DFT results

Crystal  Space group  Case  Functional  Remark  Result
rhombohedral Cr2Se3  R-3  (11-26) surface, ending in 3 Se over Cr  DFT-r2SCAN  -  work function Φ 5.32 eV
Cd2Mg2TeSe3  C2  (001) face, top layer a half layer of Se, then Cd and, on the other side, top layer a half layer of Se, then Mg  r2SCAN+rVV10  -  mean E_surf 0.64 J/m2; energy of occupied surface states above the valence band maximum 1.32 eV; directionally averaged mean tensile surface stress f 0.2 N/m
monoclinic Ga2O3  -  Ge substituting for Ga paired with a Ga vacancy (GeGa–VGa)  DFT-HSE06  the host may rearrange around Ge_Ga–v_Ga(+1); shallow levels aren't counted  highest stable q 1 e
Pt2Pd4La  I4/mmm  (101) face, top layer a half layer of La, then Pt  DFT-r2SCAN  -  out-of-plane displacement of outer lanthanum atoms (positive away from the slab centre) -0.40 Å
10H-ZnS  P63mc  interstitial S, in the growth that favours it most  r2SCAN with HSE06 band edges  -  defect formation energy at the valence band maximum (q = +1) 1.44 eV; defect formation energy at the valence band maximum (q = 0) 2.13 eV; defect formation energy at the valence band maximum (q = -1) 5.76 eV; defect formation energy at the valence band maximum (q = -2) 8.62 eV
BaTe  P63/mmc  Te vacancy (VTe)  r2SCAN+rVV10 with HSE06 band edges  further charges may be stable  FWHM at room temperature of the luminescence from electron capture by a centre of charge +2 0.33 eV
TiS3  P21/m  excess electron self-trapped as a small polaron  r2SCAN+rVV10  no self-trapped carrier was found  energy gain upon self-trapping 0.00 eV
Ca4IrO6  R-3c  (01-12) surface, ending in half a plane of Ca over O  DFT-r2SCAN  -  sphere-integrated magnetic moment of the topmost iridium atoms 0.45 μ_B
413 MAX phase Ti4AlN3  -  V_N migration, path: the easiest  r2SCAN on a learned potential's paths  -  Em 3.91 eV
AgGa(Te0.375S0.625)2  I-42d  random-alloy phase  DFT-HSE06  -  computed band gap 1.45 eV
diamond-cubic Si  -  vacancy-mediated B diffusion on the Si sublattice, singly negative, unpaired electrons: 2  RPA+ on r2SCAN's orbitals  r2SCAN's gap at that k-point is only 0.42 eV in one structure, and the RPA is unsure at small gaps; The program warned of lost_moment; this method missed its lab check  3D migration barrier 2.08 eV
V4SiSb2  I4/mcm  (101) face, top layer V, then Sb  DFT-r2SCAN  -  work function Φ 4.22 eV